Crystal, Method, C-C distance in the transition state (breaking bond) [Å], Magnitude of the transition state's imaginary frequency (rigid slab) [cm-1], Net Bader charge on the adsorbate in the transition state [e], Zero-point correction to the forward barrier [eV]
reaction CHCHC* → CHC* + CH* on Al-terminated D0₂₃-ZrAl₃(110), rev-vdW-DF2, 2.09, 367, -3.20, -0.10
CHCHCCHCHCC* dissociation to CHCHCCHCH* + C2* on NiAl(100)-Al, rev-vdW-DF2, 2.10, 381, -4.67, -0.06